K2Hg2SO3Cl4 (P21/m), In substituting for Hg (next to 2 Cl), 1 in 4 by r2SCAN meta-GGA → lattice parameter a 9.623 Å, length of lattice vector b 5.927 Å, c lattice constant 10.41 Å, average distance from the dopant site to its 2 nearest neighbors 2.609 Å, change in average atomic volume 1.355 %
SbAsSSe₂ (Cm) by rMS-RPBEl → absorption edge at α = 10 μm⁻¹ 1.310 eV, reflectance R at λ = 589 nm 52.92 %, refractive index at 589 nm 4.986, Im(ñ) at 589 nm 2.556, refractive index at 193 nm 1.042, Im(ñ) at 193 nm 1.678
HfRhAl (Pnma), (010) slab, 8.5 Å thick by PET-OMAD-S (machine-learned potential) → surface energy 1.89 J m⁻²
SrMgPd₂Ga (I-4m2), Al at the Ga position, 1-in-5 replacement by HSEsol → density of electronic states g(E) within roughly 0.4 eV on either side of the Fermi level 0.385 states/eV per atom
Hf2Pt9Bi (P4/mmm), neutral Pt vacancy (site 1 of 4), 24-atom cell by optPBE-vdW → density of electronic states g(E) within roughly 0.4 eV on either side of the Fermi level 0.439 states/eV per atom
Ti₂Pd₂In (P4/mbm), (100) slab, 14.7 Å thick by HSE06 hybrid DFT → calculated electronic band gap 0.00 eV
Zr2N2Te (P63/mmc) by DFT (PBEsol) → density of electronic states g(E) within roughly 0.2 eV on either side of the Fermi level 0.123 states/eV per atom, polycrystalline shear modulus in the Voigt-Reuss-Hill approximation 65.31 GPa, polycrystalline Young's modulus (Hill) 169.9 GPa, stiffness matrix element C11 235.7 GPa, stiffness matrix element C12 133.7 GPa, stiffness matrix element C13 84.95 GPa
MgY₃Ir₃Zn₂ (Amm2) by DFT (PBEsol) → θD^el 253.8 K